At the PBEsol level, orthorhombic Ti2NbAl3 in #65 (remark: without LO-TO splitting) shows a highest zone-center phonon of 320 cm-1.

At the HSE06 level, CoPtCuAl5 in P4mm shows a magnetic moment of 0.14 μB/atom.

According to GFN1-xTB (tight binding), monoclinic Al7P3As4 in #8 has a shear modulus (Hill average) of 32.77 GPa, a Young's modulus (Hill average) of 84.85 GPa, a Poisson's ratio (Hill average) of 0.295 and a Vickers hardness (empirical estimate) of 4.949 GPa.

At the r2SCAN level, a phosphorus dopant on a carbon site in hexagonal WMo2C3 in #189 (substitution level 1/18) shows a lattice constant a of 5.079 Å, a lattice constant c of 2.847 Å, a mean distance from the doped site to its 6 nearest neighbours of 2.308 Å and a change in volume per atom of 2.262 %.